compound, space group, theory, computed band gap [eV]
rhombohedral ZrSc8N6, "R-3, #148", HSE12s, 0.00